Calculated properties

| formula | case | functional | remark | result |
|---|---|---|---|---|
| thermal ALD of NbSi2 on Si-terminated NbSi2(10-12) from NbCl5, then SiH3Cl | doses: 10 Pa for 2 s then 100 Pa for 10 s, with 5 s purges | a mean-field microkinetic model on RPBE//rev-vdW-DF2 (worse than guessing on published processes) | this model missed its lab check; some by-products' volatility is assumed; saturation is unsure, as dense layers rebuild the surface; self-limited growth; the amount may depend on the film's assumed reach | net Nb growth per cycle (400 °C) 4.4 atoms/nm²; net Si growth per cycle (400 °C) 8.9 atoms/nm² |
| initially bare Si(100), with buckled dimers (p(2×2)), after adsorbing 3.4 F per nm² | removal of one surface atom as SiF4(g), 1.18 nm² cell | rev-vdW-DF2//r2SCAN+rVV10 | not checked against measurements; an upper bound | removal energy (at the easiest site found, with any ligands taken from the surface) 3.83 eV |